DFT results

At the RPBE//rev-vdW-DF2 level, an adlayer of acac on Ni/Si-terminated NiSi(111) (1.54 nm² cell, acac: acetylacetonate) (remark: not checked against measurements) shows a mean formation energy per adsorbate (0.6 per nm², against CH4(g), H2O(g) and H2(g)) of 5.35 eV, a mean formation energy per adsorbate (1.3 per nm², against CH4(g), H2O(g) and H2(g)) of 5.32 eV, a mean formation energy per adsorbate (1.9 per nm², against CH4(g), H2O(g) and H2(g)) of 5.41 eV and a mean formation energy per adsorbate (2.6 per nm², against CH4(g), H2O(g) and H2(g)) of 5.58 eV.
According to optB88-vdW//rev-vdW-DF2, an adlayer of dmap on Cu(111) (1.41 nm² cell, dmap: 1-dimethylamino-2-propoxide) (remark: not checked against measurements) has a mean formation energy per adsorbate (0.7 per nm², against CH4(g), H2O(g), NH3(g) and H2(g)) of 3.39 eV, a mean formation energy per adsorbate (1.4 per nm², against CH4(g), H2O(g), NH3(g) and H2(g)) of 3.45 eV, a mean formation energy per adsorbate (2.1 per nm², against CH4(g), H2O(g), NH3(g) and H2(g)) of 3.55 eV, a mean formation energy per adsorbate (2.8 per nm², against CH4(g), H2O(g), NH3(g) and H2(g)) of 3.75 eV, a mean formation energy per adsorbate (4.3 per nm², against CH4(g), H2O(g), NH3(g) and H2(g)) of 4.10 eV and a mean formation energy per adsorbate (5.0 per nm², against CH4(g), H2O(g), NH3(g) and H2(g)) of 4.38 eV.
According to RPBE//rev-vdW-DF2, an adlayer of atomic H on Si-terminated Mo3Si(110) (1.35 nm² cell) (remark: not checked against measurements) has a mean formation energy per adsorbate (0.7 per nm², against H2(g)) of 0.02 eV, a mean formation energy per adsorbate (14.8 per nm², against H2(g)) of -0.01 eV and a mean formation energy per adsorbate (17.7 per nm², against H2(g)) of -0.02 eV.
At the r²SCAN+rVV10//rev-vdW-DF2 level, O-covered NbSi₂(101̄2) surface with Si termination (atomic O adlayer) (1.53 nm² cell) (remark: not checked against measurements) shows a mean formation energy per adsorbate (0.7 per nm², against O2(g)) of -3.95 eV.
At the rev-vdW-DF2 level, atomic hydrogen adsorbed as a layer on Ir(211) (1.09 nm² cell) shows a mean formation energy per adsorbate (16.4 per nm², against H2(g)) of -0.51 eV, a mean formation energy per adsorbate (20.1 per nm², against H2(g)) of -0.48 eV, a mean formation energy per adsorbate (21.9 per nm², against H2(g)) of -0.47 eV and a mean formation energy per adsorbate (23.8 per nm², against H2(g)) of -0.44 eV.
At the optB88-vdW//rev-vdW-DF2 level, CN adlayer on the Rh(211) surface (1.07 nm² cell) shows a mean formation energy per adsorbate (9.4 per nm², against CH4(g), NH3(g) and H2(g)) of 2.24 eV, a mean formation energy per adsorbate (10.3 per nm², against CH4(g), NH3(g) and H2(g)) of 2.33 eV and a mean formation energy per adsorbate (11.2 per nm², against CH4(g), NH3(g) and H2(g)) of 2.52 eV.
At the rev-vdW-DF2 level, cyclopentadienyl adsorbates on tungsten (110) (1.14 nm² cell) (remark: not checked against measurements; lies above a mixture of thinner and denser layers in rev-vdW-DF2) shows a mean formation energy per adsorbate (2.6 per nm², against CH4(g) and H2(g)) of 3.58 eV.
At the optB88-vdW//rev-vdW-DF2 level, IrAl(110) slab with Al/Ir termination and an Al(CH₃) adsorbate layer (1.02 nm² cell) (remark: not checked against measurements) shows a mean formation energy per adsorbate (1.0 per nm², against Al(s), CH4(g) and H2(g)) of -1.36 eV, a mean formation energy per adsorbate (2.9 per nm², against Al(s), CH4(g) and H2(g)) of -1.34 eV, a mean formation energy per adsorbate (3.9 per nm², against Al(s), CH4(g) and H2(g)) of -1.31 eV, a mean formation energy per adsorbate (5.9 per nm², against Al(s), CH4(g) and H2(g)) of -1.23 eV, a mean formation energy per adsorbate (6.8 per nm², against Al(s), CH4(g) and H2(g)) of -1.11 eV and a mean formation energy per adsorbate (7.8 per nm², against Al(s), CH4(g) and H2(g)) of -0.95 eV.
At the rev-vdW-DF2 level, layer of O adatoms on the (110) surface of CoSi₂ with mixed Co-Si termination (1.21 nm² cell) (remark: not checked against measurements; the surface itself rearranges; lies above a mixture of thinner and denser layers in rev-vdW-DF2; may be far too high, as forms that rebuild the surface were set aside) shows a mean formation energy per adsorbate (14.8 per nm², against O2(g)) of -3.42 eV.
At the RPBE//rev-vdW-DF2 level, atomic fluorine adsorbed as a layer on Ni(111) (0.85 nm² cell) (remark: not checked against measurements) shows a mean formation energy per adsorbate (1.2 per nm², against F2(g)) of -2.60 eV, a mean formation energy per adsorbate (4.7 per nm², against F2(g)) of -2.59 eV, a mean formation energy per adsorbate (7.1 per nm², against F2(g)) of -2.51 eV, a mean formation energy per adsorbate (9.4 per nm², against F2(g)) of -2.43 eV, a mean formation energy per adsorbate (11.8 per nm², against F2(g)) of -2.30 eV and a mean formation energy per adsorbate (14.2 per nm², against F2(g)) of -2.19 eV.
At the rev-vdW-DF2 level, O-covered Mo₅Si₃(110) surface with Si termination (atomic O adlayer) (1.01 nm² cell) (remark: not checked against measurements; the surface itself rearranges; lies above a mixture of thinner and denser layers in rev-vdW-DF2) shows a mean formation energy per adsorbate (13.9 per nm², against O2(g)) of -3.33 eV and a mean formation energy per adsorbate (15.9 per nm², against O2(g)) of -3.37 eV.
According to r²SCAN+rVV10//rev-vdW-DF2, SiH adlayer on the Mo(111) surface (1.2 nm² cell) has a mean formation energy per adsorbate (13.3 per nm², against SiH4(g) and H2(g)) of -1.43 eV and a mean formation energy per adsorbate (14.1 per nm², against SiH4(g) and H2(g)) of -1.32 eV.
According to r²SCAN+rVV10//rev-vdW-DF2, an adlayer of acac on Ru/Si-terminated CsCl-type RuSi(110) (0.97 nm² cell, acac: acetylacetonate) (remark: not checked against measurements) has a mean formation energy per adsorbate (1.0 per nm², against CH4(g), H2O(g) and H2(g)) of 5.16 eV, a mean formation energy per adsorbate (2.1 per nm², against CH4(g), H2O(g) and H2(g)) of 5.09 eV, a mean formation energy per adsorbate (3.1 per nm², against CH4(g), H2O(g) and H2(g)) of 5.37 eV, a mean formation energy per adsorbate (4.1 per nm², against CH4(g), H2O(g) and H2(g)) of 5.59 eV and a mean formation energy per adsorbate (5.1 per nm², against CH4(g), H2O(g) and H2(g)) of 6.00 eV.
According to optB88-vdW//rev-vdW-DF2, an adlayer of atomic O on Hf/N-terminated HfN(100) (1.03 nm² cell) (remark: not checked against measurements; the surface itself rearranges; at best metastable in rev-vdW-DF2; the program warned about an electronic state; may be far too high, as forms that rebuild the surface were set aside) has a mean formation energy per adsorbate (5.8 per nm², against O2(g)) of -3.95 eV and a mean formation energy per adsorbate (6.8 per nm², against O2(g)) of -3.77 eV.
According to r²SCAN+rVV10//rev-vdW-DF2, N/δ-Ni₂Si(100), Ni-terminated, axes b < a < c (1.05 nm² cell) (remark: not checked against measurements; the surface itself rearranges; at best metastable in rev-vdW-DF2; may be far too high, as forms that rebuild the surface were set aside) has a mean formation energy per adsorbate (11.5 per nm², against N2(g)) of 0.63 eV.
According to r²SCAN+rVV10//rev-vdW-DF2, Cl-covered TaSi₂(101̄2) surface with Si termination (atomic Cl adlayer) (1.53 nm² cell) (remark: not checked against measurements; the surface itself rearranges; at best metastable in rev-vdW-DF2) has a mean formation energy per adsorbate (9.2 per nm², against Cl2(g)) of -2.10 eV.
At the rev-vdW-DF2 level, I adlayer on PtSi(011) with Si termination, indexed with b < a < c (1.58 nm² cell) (remark: not checked against measurements) shows a mean formation energy per adsorbate (7.6 per nm², against I2(g)) of -1.20 eV and a mean formation energy per adsorbate (10.1 per nm², against I2(g)) of -0.77 eV.
According to RPBE//rev-vdW-DF2, aluminum adlayer on aluminum-terminated Al₃Ta(110) (1.4 nm² cell) (remark: not checked against measurements; lies above a mixture of thinner and denser layers in rev-vdW-DF2) has a mean formation energy per adsorbate (15.1 per nm², against Al(s)) of 0.04 eV.
At the rev-vdW-DF2 level, an adsorbate layer of CN on Al₃Ti(110) with Al termination (1.4 nm² cell) (remark: not checked against measurements; the surface itself rearranges; at best metastable in rev-vdW-DF2; may be far too high, as forms that rebuild the surface were set aside) shows a mean formation energy per adsorbate (10.0 per nm², against CH4(g), NH3(g) and H2(g)) of 2.16 eV.
At the r²SCAN+rVV10//rev-vdW-DF2 level, NH adlayer/β-Mo₂N(001) (Mo/N-terminated) (1.08 nm² cell) (remark: not checked against measurements; at best metastable in rev-vdW-DF2) shows a mean formation energy per adsorbate (14.8 per nm², against NH3(g) and H2(g)) of 0.38 eV.
According to optB88-vdW//rev-vdW-DF2, an adlayer of CH3C on Si-terminated tetragonal MoSi2(112) (1.24 nm² cell) (remark: not checked against measurements; lies above a mixture of thinner and denser layers in rev-vdW-DF2) has a mean formation energy per adsorbate (4.0 per nm², against CH4(g) and H2(g)) of 1.53 eV.
At the RPBE//rev-vdW-DF2 level, an adlayer of CH3O on Sc/Si-terminated ScSi(010) (axes c < a < b) (1.16 nm² cell) (remark: not checked against measurements; the surface itself rearranges; the program warned about an electronic state; may be far too high, as forms that rebuild the surface were set aside) shows a mean formation energy per adsorbate (10.3 per nm², against CH4(g), H2O(g) and H2(g)) of 0.62 eV and a mean formation energy per adsorbate (12.0 per nm², against CH4(g), H2O(g) and H2(g)) of 0.99 eV.
At the RPBE//rev-vdW-DF2 level, an adsorbate layer of NH on NiAl(100) with Al termination (1.0 nm² cell) (remark: not checked against measurements) shows a mean formation energy per adsorbate (1.0 per nm², against NH3(g) and H2(g)) of -0.52 eV.
According to RPBE//rev-vdW-DF2, atomic boron adsorbed as a layer on Ru(101̄1) (0.93 nm² cell) has a mean formation energy per adsorbate (22.7 per nm², against BH3(g) and H2(g)) of -1.16 eV and a mean formation energy per adsorbate (23.8 per nm², against BH3(g) and H2(g)) of -1.15 eV.
At the RPBE//rev-vdW-DF2 level, layer of Cl adatoms on the (110) surface of CoAl with mixed Al-Co termination (0.91 nm² cell) (remark: not checked against measurements) shows a mean formation energy per adsorbate (1.1 per nm², against Cl2(g)) of -1.94 eV, a mean formation energy per adsorbate (3.3 per nm², against Cl2(g)) of -1.97 eV, a mean formation energy per adsorbate (4.4 per nm², against Cl2(g)) of -2.00 eV, a mean formation energy per adsorbate (6.6 per nm², against Cl2(g)) of -1.78 eV, a mean formation energy per adsorbate (7.7 per nm², against Cl2(g)) of -1.65 eV and a mean formation energy per adsorbate (8.8 per nm², against Cl2(g)) of -1.59 eV.
At the r²SCAN+rVV10//rev-vdW-DF2 level, adsorbed CH₃O on Si-terminated IrSi(011), with lattice axes ordered b < a < c (1.57 nm² cell) (remark: not checked against measurements) shows a mean formation energy per adsorbate (0.6 per nm², against CH4(g), H2O(g) and H2(g)) of -0.28 eV, a mean formation energy per adsorbate (2.5 per nm², against CH4(g), H2O(g) and H2(g)) of -0.26 eV, a mean formation energy per adsorbate (3.8 per nm², against CH4(g), H2O(g) and H2(g)) of -0.26 eV and a mean formation energy per adsorbate (5.1 per nm², against CH4(g), H2O(g) and H2(g)) of -0.26 eV.
At the optB88-vdW//rev-vdW-DF2 level, atomic C adsorbed on Al-terminated γ-TiAl(110) (1.37 nm² cell) (remark: not checked against measurements; the surface itself rearranges; at best metastable in rev-vdW-DF2; lies above a mixture of thinner and denser layers in rev-vdW-DF2) shows a mean formation energy per adsorbate (8.8 per nm², against CH4(g) and H2(g)) of 1.25 eV.
According to rev-vdW-DF2, an adlayer of atomic P on Si-terminated MnP-type RhSi(011) (axes b < a < c) (1.58 nm² cell) (remark: not checked against measurements; at best metastable in rev-vdW-DF2) has a mean formation energy per adsorbate (16.4 per nm², against PH3(g) and H2(g)) of -0.45 eV.
At the optB88-vdW//rev-vdW-DF2 level, an adlayer of atomic I on Al/Rh-terminated RhAl(110) (1.01 nm² cell) (remark: not checked against measurements) shows a mean formation energy per adsorbate (6.9 per nm², against I2(g)) of -1.49 eV and a mean formation energy per adsorbate (7.9 per nm², against I2(g)) of -1.30 eV.
According to r²SCAN+rVV10//rev-vdW-DF2, CoSi(100) slab with Co/Si termination and a CH₃O adsorbate layer (1.17 nm² cell) (remark: not checked against measurements; the surface itself rearranges; lies above a mixture of thinner and denser layers in rev-vdW-DF2; the energy of spin polarization is rev-vdW-DF2's; the slab's lower magnetic state isn't used) has a mean formation energy per adsorbate (7.7 per nm², against CH4(g), H2O(g) and H2(g)) of 0.45 eV.
At the rev-vdW-DF2 level, an adlayer of atomic C on N-terminated ε-TaN(10-11) (1.12 nm² cell) (remark: not checked against measurements; lies above a mixture of thinner and denser layers in rev-vdW-DF2) shows a mean formation energy per adsorbate (4.5 per nm², against CH4(g) and H2(g)) of 2.24 eV and a mean formation energy per adsorbate (5.4 per nm², against CH4(g) and H2(g)) of 2.41 eV.
At the optB88-vdW//rev-vdW-DF2 level, an atomic O adlayer on the Si-terminated ZrSi₂(021) surface (c < a < b) (0.92 nm² cell) (remark: not checked against measurements; the surface itself rearranges; lies above a mixture of thinner and denser layers in rev-vdW-DF2) shows a mean formation energy per adsorbate (6.6 per nm², against O2(g)) of -3.87 eV, a mean formation energy per adsorbate (8.7 per nm², against O2(g)) of -3.80 eV, a mean formation energy per adsorbate (10.9 per nm², against O2(g)) of -3.83 eV and a mean formation energy per adsorbate (13.1 per nm², against O2(g)) of -3.87 eV.